Calculated properties

With r2SCAN+U, we obtain for Ag2CoF6Mg (No. 14) a gap slope with pressure of -2.9 meV/GPa, a computed gap slope with log volume of 0.27 eV, a computed least direct gap slope with log volume of 0.23 eV, a log moment slope with log volume of -0.01 and a hydrostatic bulk modulus of 96.1 GPa.
With DFT-r2SCAN, we obtain for AgAu2Pd6 (No. 12) a formation energy of -0.06 eV/atom.